First-principles data

Calculations on AgCuZnGeTe4 (I-4) with r2SCAN+rVV10 yield a net moment of 0.00 μB per atom. Calculations on CuHg2AlS4(110) surface (I-4) with r2SCAN+rVV10 (remark: perhaps lowered by a distortion) yield a surface energy of 0.69 J/m². With r²SCAN, we obtain for Ho4Ni10Al21 (C2/m) an energy of formation of -0.63 eV per atom. Calculations on Ba15PbZr12Ti4O48 (R3m) with r2SCANh yield a calculated band gap with spin-orbit coupling of 4.12 eV, a density of 6.28 g/cm³ and an energy above competing phases of 12 meV/atom. Calculations on MgPd6Pb(101) surface (P4/mmm) with RPA, on RPBE's structures yield an adsorption energy of H in the RPA of -0.67 eV, an adsorption energy of CO in the RPA of -1.49 eV and an adsorption energy of H less that of CO in the RPA of 0.82 eV. Calculations on Mg3Au2Ga3(100) surface (Cmcm) (slab: large) with learned potential, on a structure that it relaxed and DFT didn't yield an adsorption energy of Cl by a learned potential, on a structure that it relaxed and DFT didn't of -2.43 eV, an adsorption energy of OH by a learned potential, on a structure that it relaxed and DFT didn't of -2.11 eV and an adsorption energy of Cl less that of OH by a learned potential, on a structure that it relaxed and DFT didn't of -0.321 eV. With r²SCAN, we obtain for RhSe2Cl7 (P21/c) an electronic permittivity by r2SCAN of 4.16. With r2SCAN+rVV10, we obtain for ZnAlSbTe (R3m) a density of 4.94 g/cm³, an energy above competing phases of 12 meV/atom and a cohesive energy of 3.06 eV/atom. Calculations on HoTh2Si2 (P4/mbm) with r²SCAN (remark: 4f moments left out) yield a net moment of 0.00 μB per atom. Calculations on the (301) surface of Co4Ni5 (I4/mmm) with r²SCAN yield a surface energy of 2.23 J/m². With r²SCAN, we obtain for a neutral vacancy on the O sublattice in Zn3Ru4O12 (Im-3) a change of the net moment by a vacancy of -2 μB. Calculations on ZrCoSi(210) surface (Pnma) with r²SCAN yield a surface energy of 2.17 J/m².